Computed values

wurtzite ZnO [P6_3mc, #186], Cu_Zn, charge 0, spin 1/2, about Cs symmetry, nucleus: Zn with 4 O at 1.97 to 1.98 Å, 3.22 Å from the atom with the most spin, mean of 2 alike by PBEsol on HSE06 geometries (remark: not a gapped ground state in this method; its structure isn't quite that of the measured centre) -> C_Q(⁶⁷Zn) 2.38 MHz, atomic spin population (Voronoi partitioning) 0.006 electrons